compound & symmetry & case & theory & remark & result \\
\hline
γ′-Ni3Al & Pm-3m & +1.6% uniaxial strain along [111] & PET-OMat-S (machine-learned potential) & - & ΔE vs. the undeformed cell 2.711 meV per atom; tension-positive uniaxial stress 4.787 GPa \\
Ag₂CdGeSe₃Te & Cm, no. 8 & uniaxial strain ∥ [100]: +0.5% & MACE-MPA-0+D3(BJ) (machine-learned potential) & - & ΔE vs. the undeformed cell 0.067 meV per atom; tension-positive uniaxial stress 0.157 GPa \\
Sc₂GaF₉ & P3̄m1, no. 164 & ε = -3.6% along [0001], all other strain components zero & PET-MAD-S 1.6+D3(BJ) (machine-learned potential) & - & ΔE vs. the undeformed cell 8.500 meV per atom; tension-positive uniaxial stress -5.027 GPa \\
Ti₃HfCN₃ & P4/mmm, no. 123 & ε = +4.5% along [110], all other strain components zero & GFN1-xTB (tight binding) & - & ΔE vs. the undeformed cell 23.80 meV per atom; tension-positive uniaxial stress 15.16 GPa \\
ZrTi3O8 & Pm & +1.2% uniaxial strain along [010] & PET-MAD-S 1.6 (machine-learned potential) & - & ΔE vs. the undeformed cell 1.740 meV per atom; tension-positive uniaxial stress 3.806 GPa \\
Be₂Zn₂STe₃ & R3m, no. 160 & +3.38% shear, axes [112̄0] and [0001] & DFT-LDA & - & ΔE vs. the undeformed cell 2.424 meV per atom; shear stress 1.044 GPa \\
PrSCl & P4/nmm, no. 129 & +2.4% shear, axes [110] and [001] & GGA-PBEsol & doubtful & ΔE vs. the undeformed cell 1.231 meV per atom \\
Mg₂CdSn₃O₆ & Cm, no. 8 & +4.5% shear, axes [100] and [010] & rev-vdW-DF2 & - & ΔE vs. the undeformed cell 0.756 meV per atom; shear stress 0.307 GPa \\